LaTaO4 (space group Cmc21)
functional: r²SCAN
powder d: 3.12 pm/V
largest d with pump and harmonic polarised alike: 5.39 pm/V
Miller ratio: 0.062 pm/V

magnesium hafnium oxide (MgHf2O5) (space group No. 63)
functional: r²SCAN
strongest infrared line: 555 cm-1
strongest infrared line's intensity: 1335 km/mol
total infrared intensity: 7153 km/mol
highest polar longitudinal frequency: 799 cm-1

hexagonal Pd2Ge (space group P-62m), at 300 K
functional: r²SCAN
median free path (heat carriers): 7.3 nm
median speed (heat carriers): 2.0 km/s
median lifetime (heat carriers): 2.6 ps

lanthanum cobalt aluminum oxide (La2CoAlO6) (space group No. 148)
functional: r2SCAN+U
mean on site force constant (La): 190 N/m
mean on site force constant (Co): 471 N/m
mean on site force constant (Al): 290 N/m
mean on site force constant (O): 199 N/m

vanadyl molybdate (VMoO5) (space group No. 8)
functional: r2SCAN+U+rVV10 and HSE06
remark: signs depend on the cell's orientation
piezoelectric stress coefficient (e31): 0.31 C/m²
piezoelectric stress coefficient (e32): 0.26 C/m²
piezoelectric stress coefficient (e33): -0.42 C/m²
piezoelectric stress coefficient (e35): -0.09 C/m²

iron oxyfluoride (FeOF) (space group No. 84), at a temperature of 300 K
functional: r2SCAN+U
lattice thermal conductivity: 8.0 W/(m K)
isotopically pure lattice thermal conductivity: 8.0 W/(m K)
lattice thermal conductivity in 100 nm grains: 6.1 W/(m K)
lattice thermal diffusivity: 2.6 mm²/s
isochoric heat capacity: 3.02 MJ/(m³ K)
heat capacity weighted anharmonic linewidth percent of frequency: 2.1

yttrium bismuth iron oxide (YBiFe2O6) (space group No. 146)
functional: HSE06
electronic permittivity: 5.69
refractive index: 2.39
birefringence: 0.111
reflectance below the gap: 0.168
electronic polarisability: 17.5 Å³ per formula unit

strontium hydroxychloride (Sr(OH)Cl) (space group No. 186)
functional: r²SCAN
largest shear thickness coupling k2: 4.5 %
largest clamped film e31f: 0.31 C/m²
largest harvesting figure: 1.8 GPa

Ba3(BO3)As (space group P63/mmc), holes
functional: r2SCAN + spin-orbit coupling
Seebeck coefficient at 300 K (doping 1e+18 per cm³): 642 μV/K
Seebeck coefficient at 300 K (doping 1e+19 per cm³): 443 μV/K
Seebeck coefficient at 300 K (doping 1e+20 per cm³): 245 μV/K
Seebeck coefficient at 300 K (doping 1e+21 per cm³): 55 μV/K

Tb(OH)2Cl (space group No. 11)
functional: r²SCAN
electronic permittivity: 3.32
ionic permittivity: 6.53
refractive index: 1.82
birefringence: 0.062
reflectance below the gap: 0.085
electronic polarisability: 7.44 Å³ per formula unit

Sc-Ni-Sn compound ScNiSn (space group No. 62)
functional: r²SCAN
percent change of axes for 1 percent of volume (a): 0.49
percent change of axes for 1 percent of volume (b): 0.33
percent change of axes for 1 percent of volume (c): 0.18

BaNiO3-type barium titanium sulfide
functional: HSE06 + spin-orbit coupling
undoped carriers of each sign (300 K): 3.2e+17 per cm³
undoped carriers of each sign (600 K): 4.8e+18 per cm³
undoped carriers of each sign (900 K): 1.9e+19 per cm³

K2SO3 (space group P-3m1), electrons
functional: r2SCAN + spin-orbit coupling
Seebeck coefficient at 900 K (doping 1e+18 per cm³): -790 μV/K
Seebeck coefficient at 900 K (doping 1e+19 per cm³): -592 μV/K
Seebeck coefficient at 900 K (doping 1e+20 per cm³): -394 μV/K
Seebeck coefficient at 900 K (doping 1e+21 per cm³): -197 μV/K

lithium tantalum oxide (Li2TaO3) (space group No. 12)
functional: r²SCAN
highest phonon frequency: 747 cm-1
highest longitudinal phonon frequency at gamma: 739 cm-1
mean phonon frequency: 358 cm-1
Debye temperature of the mean phonon frequency: 686 K
widest phonon gap: 0 cm-1
zero point energy: 66.5 meV/atom

rubidium sodium beryllium fluoride (Rb3NaBe2F8) (space group No. 164), p-type carriers
functional: HSE06 + spin-orbit coupling
remark: The holes are so heavy that they may hop rather than move in bands, which the calculation assumes
Seebeck coefficient at 900 K (doping 1e+18 per cm³): 880 μV/K
Seebeck coefficient at 900 K (doping 1e+19 per cm³): 682 μV/K
Seebeck coefficient at 900 K (doping 1e+20 per cm³): 484 μV/K
Seebeck coefficient at 900 K (doping 1e+21 per cm³): 285 μV/K

copper mercury gallium selenide (CuHg2GaSe4) (space group No. 121), at a temperature of 300 K
functional: r2SCAN+rVV10
lattice thermal conductivity within one 100 nm grain (a): 1.0 W/(m K)
lattice thermal conductivity within one 100 nm grain (b): 1.0 W/(m K)
lattice thermal conductivity within one 100 nm grain (c): 0.50 W/(m K)